| Crystal | Case | Method | Result |
|---|---|---|---|
| GaN | Zn incorporated on the Ga sublattice next to As incorporated on the N sublattice, charge 0, spin 1/2, about Cs symmetry, nucleus: Ga with 3 N at 1.92 to 1.94 Å and 1 As at 2.28 Å, 2.28 Å from the atom with the most spin, mean of 2 alike | HSE06 hybrid DFT | quadrupole coupling eQVzz/h of ⁶⁹Ga 12.4 MHz; field-gradient asymmetry η 0.62; net spin on the atom (in its Voronoi cell) 0.013 electrons; net s spin on the atom (in its PAW sphere) -0.002 electrons; net p spin on the atom (in its PAW sphere) 0.002 electrons; net d spin on the atom (in its PAW sphere) 0.006 electrons |
| monoclinic Ga2O3 | Ti incorporated on the Ga sublattice next to F incorporated on the O sublattice, charge +1, spin 1/2, on the O site with 3 Ga at a mean 1.91 Å and the Ga site with 6 O at a mean 2.00 Å, about C1 symmetry, nucleus: Ga with 4 O at 1.82 to 1.87 Å, 3.39 Å from the atom with the most spin | DD-PBE0 on HSE06 geometries | quadrupole coupling eQVzz/h of ⁶⁹Ga 16.7 MHz; net spin on the atom (in its Voronoi cell) 0.001 electrons |